crystal  symmetry  case  method  remark  result  experiment
MoSeTe  P63mc  neutral Se vacancy, 24-atom cell  rSCAN  -  calculated gap between filled and empty levels 0.077 eV  -
La2Zr2O7 pyrochlore  -  O-site C (C_O) (next to 4 La), 1-in-28 replacement  r²SCAN  -  lattice constant a 10.84 Å; mean distance from the doped site to its 4 nearest neighbours 2.406 Å; change in volume per atom 0.761 %  -
Y4ZnSe3  Pm-3m  Hg substituting for Zn, 1 in 4  HSE  -  calculated gap between filled and empty levels 0.000 eV  -
(110) TiRu5Si4 surface  P4/mmm, no. 123  thickness t = 6.2 Å  MACE-MPA-0 (machine-learned potential)  -  surface energy 1.92 J/m²  -
ZrTiAg  -  (101) slab, with a thickness of about 10 Å  HSE  -  work function 3.68 eV  -
Na2In2GeSe6  Cc, no. 9  neutral Se vacancy (V_Se) (site 2 of 6), 44 atoms per supercell, pure elements as reference  r²SCAN  -  defect formation energy 1.33 eV  -
IrCo  -  (010) slab, ~8 Å thick ({0001} of the parent hexagonal lattice), outermost Co replaced by Ru  GGA-PBEsol  -  work function 5.44 eV  -
CrAu3  I4/mmm  neutral N interstitial, 32-atom cell, Au-rich  r²SCAN  doubtful  defect formation energy 2.33 eV  -
(110) Ta3Nb5 surface  P4/mmm, no. 123  thickness t = 9.3 Å  r²SCAN+D3(BJ)-ATM  doubtful: it includes the strain energy of another functional's geometry  surface energy 2.58 J/m²  -
In2AlN3  P-3m1  (11-20) surface, 4.7 Å film  GGA-PBEsol  -  work function 4.56 eV  -
HgSe  Pmn21, no. 31  -  HSE  -  calculated band gap 0.72 eV  HgSe (F-43m): band gap = 0.0 eV (zero-gap material)
Ba3SrNb2O9  P-3m1, no. 164  Ba-site Sc (Sc_Ba) (12-fold site), 1-in-9 replacement  HSE  doubtful: it includes the strain energy of another functional's geometry  substitution energy 2.76 eV  -
IrNi2AgO6  R3, no. 146  O-site F (F_O) (4-fold site), 1-in-24 replacement  DFT-LDA  -  density of states within about 0.4 eV of the Fermi level 0.738 states/eV per atom; spin polarisation near the Fermi level -9.97 %; net spin moment of the cell 3.861 μB; largest spin moment on one atom 1.028 μB  -
(001) CoNi5 surface  P2/m, no. 10  thickness t = 12.0 Å  r²SCAN  -  density of states within about 0.2 eV of the Fermi level 1.047 states/eV per atom; spin polarisation near the Fermi level -72.11 %; largest spin moment on one atom 1.920 μB  -
TiNb3Al12  Im-3m  -  HSE  doubtful: it includes the strain energy of another functional's geometry  energy of mixing from TiAl3 and NbAl3 in the Pm-3m structure -1.225 meV/atom  -
HfFe4Al  F-43m, no. 216  Hf-site Zr (Zr_Hf), 1-in-4 replacement  r²SCAN+rVV10  -  density of states within about 0.4 eV of the Fermi level 0.716 states/eV per atom; spin polarisation near the Fermi level -19.09 %; net spin moment of the cell 29.29 μB; largest spin moment on one atom 2.223 μB  -